crystal & space group & case & functional & remark & result \\
\hline
AgNbRb2S4 & Fddd, no. 70 & - & HSE06 & - & calculated minimum vertical band gap 3.167 eV \\
HfSSeTe4Zr2 & Cm, no. 8 & - & r²SCAN+D3(BJ) & - & calculated VBM–CBM gap 0.00 eV \\
CoPd3Si4Zr2 & C222, no. 21 & - & PET-OMat-S (machine-learned potential) & - & E_f -0.78 eV/atom \\
FeNi4Zr & F-43m, no. 216 & Cu substitutional on Ni (Cu(Ni)), 1 in 16 & r2SCAN & - & substitutional energy 0.38 eV \\
Na2ZnSn2S6 & Fdd2 & Hg substituting for Na, 1 in 8 & optPBE-vdW & doubtful: it includes the strain energy of another functional's geometry & substitutional energy 2.96 eV \\
Pb3S4Sr & Cmmm, no. 65 & neutral Pb monovacancy (V(Pb)) (site 1 of 2), 32-atom cell & HSE06 & - & calculated maximum gap around the Fermi energy 1.163 eV; calculated gap between the highest occupied and lowest unoccupied levels 0.000 eV \\
InPt2Sc2 & P4/mbm, no. 127 & neutral Pt monovacancy (V(Pt)), 30-atom cell & HSE06 & - & density of states within about 0.4 eV of the Fermi energy 0.497 states/eV per atom \\
Ge2Ni2PdPt & P4mm, no. 99 & Ga substitutional on Ge (Ga(Ge)) (next to 4 Ni, 1 Pd and 4 Pt), 1 in 8 & r²SCAN+SOC & - & substitutional energy -0.38 eV \\
Ge2NbSc2Ti & P-4m2, no. 115 & - & PET-OMAD-S (machine-learned potential) & - & average volume per atom 18.2 Å^3/atom \\
K2Mn3S4 & P2/c, no. 13 & neutral S monovacancy (V(S)) (site 2 of 2), 36-atom cell, from the pure elements & PBEsol & not the ground state & formation enthalpy 3.15 eV \\
CN4Ta3V2 & P-6m2, no. 187 & neutral C monovacancy (v(C)), 40-atom cell & HISS & - & density of states within about 0.4 eV of the Fermi energy 0.200 states/eV per atom \\
Al8IrNi2PtRu4 & Fmm2, no. 42 & - & PBEsol & - & average volume per atom 13.0 Å^3/atom \\
full-Heusler Co2FeGa & - & Sn substitutional on Fe (Sn(Fe)), 1 in 8 & PBEsol+DMFT & - & highest long-lived on-site d-electron moment in the paramagnetic (PM) phase 2.613 μB; largest instantaneous d-shell magnetic moment 2.811 μB \\
(100)-oriented PdTa8 surface & I4/mmm, no. 139 & 14.4 Å film & r2SCAN & - & calculated VBM–CBM gap 0.00 eV \\
FeSc6Zn5 & Immm, no. 71 & - & MACE-MPA-0 (machine-learned potential) & without LO-TO splitting & ω_max(Γ) 204 1/cm \\
BrIS2Zr & P-1, no. 2 & two-dimensional (2D) nanosheet, 1 layer & HSE06+D3 & - & electron affinity (EA) 4.29 eV \\
(010)-oriented FrPbSb surface & C2/m, no. 12 & 9.2 Å film & PBEsol & - & surface energy 0.32 J/m^2 \\
WO2 (tungsten dioxide) & Fm-3m, no. 225 & Sc substitutional on W (Sc(W)), 1 in 8 & HSE06 & - & density of states within about 0.4 eV of the Fermi energy 0.659 states/eV per atom \\
1T-NbTe2 & P-3m1 & Bi substituting for Te, 25% Bi & r²SCAN+D3(BJ) & - & density of states within about 0.4 eV of the Fermi energy 0.638 states/eV per atom \\
Mo2V & I4/mmm, no. 139 & neutral C interstitial defect (C(i)), 27-atom cell & PBEsol & - & density of states within about 0.4 eV of the Fermi energy 0.576 states/eV per atom \\
Al6Cu3Ni2Pt & I4mm, no. 107 & - & HSE06 & - & density of states within about 0.4 eV of the Fermi energy 0.201 states/eV per atom; modulus of rigidity (Hill average) 66.47 GPa; VRH-averaged elastic modulus E 173.5 GPa; elastic tensor component C11 263.0 GPa; elastic tensor component C12 52.60 GPa; elastic tensor component C13 127.0 GPa \\
Al4Ni2PtRu & P4mm, no. 99 & neutral Al monovacancy (V(Al)) (next to 6 Al, 4 Ni and 4 Pt), 32-atom cell & PBEsol & - & density of states within about 0.4 eV of the Fermi energy 0.404 states/eV per atom \\
BNi6Sc2 & Fm-3m, no. 225 & Ga substitutional on B (Ga(B)), 1 in 4 & r2SCAN & doubtful: the average over energy may be far from the value at the Fermi level itself, and can even change the other way & density of states within about 0.4 eV of the Fermi energy 0.491 states/eV per atom \\
(101)-oriented FeIr4Ru4 surface & I4/mmm, no. 139 & 10.2 Å film & r2SCAN & - & net magnetic moment μ 0.37 μB/atom \\
Cd7S6Se & R3m & neutral S vacancy (site 4 of 6), 42-atom cell & r2SCAN & - & mean outward relaxation of the nearest neighbours around the defect -0.288 Å; greatest distance moved by any host atom 0.633 Å \\
CaBi2O6 & P-31m & (11-20) surface, 8.3 Å film & LDA & - & IP 7.38 eV \\
(100)-oriented BaIn3Zn surface & I4mm, no. 107 & 7.1 Å film & PBEsol & doubtful & density of states within about 0.2 eV of the Fermi energy 0.697 states/eV per atom \\
Sm3YRh4 & Im-3m & - & PBEsol & - & average volume per atom 19.9 Å^3/atom \\
(010)-oriented RuSi2Sr surface & P21/m, no. 11 & 8.1 Å film & r2SCAN & - & mean nearest-neighbour distance 2.531 Å; film thickness measured between the outermost atomic centers 6.773 Å; minimum interatomic distance 2.308 Å \\
(001)-oriented CaLa2Pd surface & Pnma, no. 62 & 9.6 Å film & r²SCAN+rVV10+SOC & doubtful: it includes the strain energy of another functional's geometry & surface energy 0.92 J/m^2 \\
alpha-GeO8P2Sr & - & Si substitutional on P (Si(P)), 1 in 8 & HSE06 & - & calculated maximum gap around the Fermi energy 4.572 eV; calculated gap between the highest occupied and lowest unoccupied levels 1.871 eV; net spin magnetisation per cell 1 μB; largest single-site spin moment (m_max) 0.705 μB \\
Ti2PtCuAl2 & P-6m2 & (11-20) surface, 6.5 Å film & HSE06 & - & density of states within about 0.2 eV of the Fermi energy 0.680 states/eV per atom \\